DFT results

Crystal	Case	Functional	Remark	E<sub>B</sub>(O 1s) − ⟨E<sub>B</sub>(O 1s, defect-free film)⟩ [eV]
amorphous InGaZnO4	O atom (neighbours Ga at 1.91 Å (which has 5 O), In at 2.10 Å (5 O), In at 2.17 Å (6 O); 2.4 Å from the defect) at an O vacancy holding one H (charge +1; as H on metal; the missing O was bonded to 1 In and 3 Ga; nearest metals Ga at 2.0 Å, Ga at 2.3 Å, Ga at 2.4 Å, In at 2.5 Å and Ga at 3.7 Å)	HSE06 ΔSCF on r²SCAN geometries	not checked against measurements; a learned potential made the glass; without the cell's charged background, about 0.2 eV higher per unit of positive charge	-0.26